Computed values

With rev-vdW-DF2, we obtain for ScRh₄(110) (space group I4/m) (12.9 Å thick film) a WF of 5.03 eV.